According to vdW-DF3-opt1, Ag7PtPd [P-6] (remark: doubtful: it includes the strain energy of another functional's geometry) has an excess enthalpy over a mechanical mixture of P-62m Pd2Ag7 and P-62m Pt2Ag7 of -0.477 meV per atom.